DFT results

Q: What does DFT (PBEsol) give for HfGeO4 in R-3m?
A: The conduction-band effective mass is 0.37 m0.

Task: estimate the r2SCAN meta-GGA result for HfZr3S8 in Amm2, no. 38.
Answer: conduction-band effective mass 0.24 m0

Task: estimate the DFT (PBE) result for LaBiAl2O6 in P42/mcm.
Answer: conduction-band effective mass 0.47 m0

Q: What does r2SCAN meta-GGA give for AlBN2 in P3m1 (+1.5% biaxial strain in the (0001) plane)?
A: The conduction-band effective mass is 0.90 m0.